Computed values

formula & symmetry & functional & result \\
\hline
Al2Cu3Pt4 & P-3m1 & r2SCAN & electronic density of states at the Fermi level N(E_F) 0.20 per eV per atom \\
Pb2KCsAs2 & P3m1 & r2SCAN+rVV10 shifted to the HSE06 gap & calculated optical absorption onset relative to E_g 0.18 eV; optical absorption edge at 10 μm⁻¹ (direct transitions only) 1.69 eV; coefficient of direct absorption for 589 nm light 23 per μm; theoretical maximum power conversion efficiency of a 0.5 μm thick solar cell from direct absorption 19.7 % \\
NbRbB2O6 & Pmn21 & r2SCAN & average net Bader charge per Rb atom 0.91 e; average net Bader charge per Nb atom 2.93 e; average net Bader charge per B atom 2.42 e; average net Bader charge per O atom -1.45 e \\
La10Si3Sb3 & P-62m & r2SCAN & EFG tensor eigenvalue V_zz for Si 1.81 ×10²¹ V/m²; electric field gradient asymmetry η at the silicon nucleus 0.87; EFG tensor eigenvalue V_zz for Sb 6.69 ×10²¹ V/m²; electric field gradient asymmetry η at the antimony nucleus 0.30; abs(C_Q) for Sb 87.8 MHz; highest pure quadrupole resonance frequency of antimony 25.9 MHz \\
Ni2Y5 & C2/c & r2SCAN & plasma frequency 1.79 eV; RMS Fermi velocity 1.70 ×10⁵ m/s; product of resistivity and mean free path 27.5 ×10⁻¹⁶ Ω m²; plasma frequency along the direction where it is lowest 1.72 eV; maximum plasma frequency 1.90 eV; ρλ along the most favorable axis 24.8 ×10⁻¹⁶ Ω m² \\
ZnRh4La2Si3 & P-4m2 & r2SCAN & nearest-neighbour bond length d(Rh–Si) 2.43 Å; nearest-neighbour bond length d(Rh–Zn) 2.50 Å; nearest-neighbour bond length d(La–Rh) 3.17 Å \\
GaCr3N2 & Cmcm & r2SCAN & resistivity × MFP, worst axis 76.3 ×10⁻¹⁶ Ω m² \\
YPd8Zn2 & C2/m & r2SCAN & plasma frequency 3.50 eV; RMS Fermi velocity 5.01 ×10⁵ m/s; product of resistivity and mean free path 22.6 ×10⁻¹⁶ Ω m²; plasma frequency along the direction where it is lowest 3.09 eV; maximum plasma frequency 4.07 eV; ρλ along the most favorable axis 18.0 ×10⁻¹⁶ Ω m² \\
Zn2Ba3 & P4/mmm & r2SCAN & ΔH_f -0.13 eV per atom \\
CrSrN3 & P21/m & r2SCAN & average net Bader charge per Sr atom 1.57 e; average net Bader charge per Cr atom 1.56 e; average net Bader charge per N atom -1.04 e \\
Y4As2PSe & P2/m & r2SCAN & C_abs/V of a small sphere in water (400–700 nm) 9.6 μm²/μm³; C_abs/V of a small sphere in water (700–1350 nm) 14 μm²/μm³ \\
Y4Mg3Rh & P4/mmm & r2SCAN & plasma frequency 3.34 eV; RMS Fermi velocity 3.68 ×10⁵ m/s; product of resistivity and mean free path 17.5 ×10⁻¹⁶ Ω m²; plasma frequency along the direction where it is lowest 2.79 eV; maximum plasma frequency 3.59 eV; ρλ along the most favorable axis 15.6 ×10⁻¹⁶ Ω m² \\
Zn3Ir2NiLa3 & P-62m & r2SCAN & Ir 5d PDOS per atom integrated over occupied states 8.1; occupied Ir 5d band center relative to the Fermi level -2.41 eV; Zn 3d PDOS per atom integrated over occupied states 10; occupied Zn 3d band center relative to the Fermi level -7.26 eV \\
AlNi8Lu3 & P63/mmc & r2SCAN & PDOS(E_F) of lutetium 5d orbitals per eV per atom of Lu 0.45; PDOS(E_F) of lutetium 4f orbitals per eV per atom of Lu 0.004; PDOS(E_F) of nickel 3d orbitals per eV per atom of Ni 0.69; PDOS(E_F) of aluminum 3p orbitals per eV per atom of Al 0.43 \\
WIn2KF8 & C2/m & r2SCAN+U & E_hull 175 meV atom⁻¹; ρ 4.82 g/cm^3 \\
NaScP2S6 & Fdd2 & r2SCAN & c-axis hole effective mass 3.2 mₑ; hole effective mass along the b axis 3.8 mₑ; hole effective mass along the a axis 5.8 mₑ \\
ThCu2Rb2S4 & C2/m & r2SCAN & abs(C_Q) for Cu 6.01 MHz; highest pure quadrupole resonance frequency of copper 3.30 MHz; EFG tensor eigenvalue V_zz for Th 15.7 ×10²¹ V/m²; electric field gradient asymmetry η at the thorium nucleus 0.23; abs(C_Q) for Th 1180 MHz; highest pure quadrupole resonance frequency of thorium 350 MHz \\
Mg2Ag4Zn & Cmmm & r2SCAN & C_abs/V of a small sphere in water (400–700 nm) 20 μm²/μm³; C_abs/V of a small sphere in water (700–1350 nm) 1.6 μm²/μm³ \\
GaZn2NiSr & P4/mmm & r2SCAN & electronic density of states at the Fermi level N(E_F) 0.59 per eV per atom \\
MoSc5N6 & C2/m & r2SCAN & EFG tensor eigenvalue V_zz for Mo -0.59 ×10²¹ V/m²; electric field gradient asymmetry η at the molybdenum nucleus 0.68; abs(C_Q) for Mo 0.315 MHz; highest pure quadrupole resonance frequency of molybdenum 0.088 MHz \\
K2AgCu2Cl6 & C2/m & r2SCAN+U+rVV10 & net magnetization 0.00 μ_B/atom \\
CuPS & Pnma & r2SCAN & CIELAB lightness L* 65; CIELAB red-green coordinate a* 0.00; CIE b* -6; C* 6 \\
ZrSc8 & Fmm2 & r2SCAN & nearest-neighbour Sc–Sc distance 3.16 Å; nearest-neighbour bond length d(Sc–Zr) 3.18 Å \\
AlCrY2C & P4/mmm & r2SCAN & unscreened Drude plasma energy 2.37 eV; smallest principal Drude plasma energy ħω_p 1.99 eV; lowest plasmon frequency 14.11 eV; opaque-surface solar absorptance α_sol 51 %; VLT (10 nm film) 26 %; hyperbolic spectral bandwidth Δ(ħω) 0.00 eV \\